First-principles data

a-Al2O3/a-InGaZnO4 interface with a nearby oxygen vacancy (5.1 Å into the amorphous Al2O3 from interface 1, total charge +2, reaction: H in the O vacancy + H on a nearby anion → the vacancy + H2) was studied in HISS (remark: one path at one site in one model; not checked against measurements), where its E_a,fwd equals 1.82 eV, its energy of the transition state relative to the final state equals 0.53 eV and its reaction energy, ΔE equals 1.29 eV.
the gas-phase reaction Te(OtBu)2 + NH3 → Te(NH2)(OtBu) + tBuOH was studied in transition-state theory on r2SCAN-D4//PBE0-D3(BJ) (remark: not checked against measurements; the barrier from the reactants' complex may be much higher), where its decadic logarithm of the rate per molecule (s⁻¹) at T = 200 °C with 100 Pa of the co-reactant equals -6.3, its decadic logarithm of the rate per molecule (s⁻¹) at T = 300 °C with 100 Pa of the co-reactant equals -4.8 and its decadic logarithm of the rate per molecule (s⁻¹) at T = 400 °C with 100 Pa of the co-reactant equals -3.7.
Within ωB97X-D3(BJ), gaseous PH2(iPr)⁺ (doublet, cation of: isopropylphosphine) is found to have a zero-point energy of 3.042 eV.
Within B3LYP-D4/C-PCM, the transition state in the aqueous cleavage of the Ge-Si bond of GeH2(SiH3)-SiH3 (a cluster model of SiGe) by HCl (3 further explicit waters, etchant at 1 mol/L, its parts already together, direct path with no adduct; at this point: Ge-Cl forms, Ge-Si breaks and H transfer) is found to have a Ge-Si bond distance (bond to the leaving group) of 3.259 Å, a magnitude of the imaginary wavenumber of 521 cm^-1, a length of the partially formed Ge-Cl bond of 2.304 Å and an angle of the bond being formed to the leaving-group bond of 165 deg.
gaseous ReOCl⁺ (quartet, cation of: chlorooxorhenium) was studied in r2SCAN-D4//ωB97X-D3(BJ) (remark: the doublet is spin-contaminated, so the true gap may differ much), where its change in electronic energy from quartet to doublet equals 0.39 eV.
Within transition-state theory on r2SCAN+rVV10, the reaction O-H* + HfCpCl3 → O-HfCl3* + CpH (HfCpCl3 = trichloro(cyclopentadienyl)hafnium) at a full inhibitor layer of (dimethylamino)trimethylsilane (bound by SiMe3(NMe2) + H* → SiC3H9* + C2H7N; 2.5 per nm²), less one molecule per cell, on amorphous HfO2 with 6.7 OH per nm² (1.19 nm² cell, gas at 10 Pa) (remark: not checked against measurements; one patch of a glass that a learned potential made; with estimated vibrations) is found to have a lg(A/s⁻¹) for the forward reaction of the adsorbed reactant, T = 250 °C of 13.1 and a log10 of the surface reaction rate constant relative to the adsorbed state, k in s⁻¹, T = 250 °C of 1.3.
the Σ53 (6-41)[11-2] symmetric tilt grain boundary in bcc Mo was studied in PBEsol (remark: the same calculation in r2SCAN missed its lab check), where its grain boundary energy per unit area equals 2.154 J m-2.
Cu on Si's site in Si2ON2 (Cmc21) was studied in r2SCAN with HSE06 band edges (remark: such peaks were too low in GaN; this method missed its lab check on levels), where its luminescence band maximum for radiative capture of an electron by the defect with charge -1 equals 2.82 eV.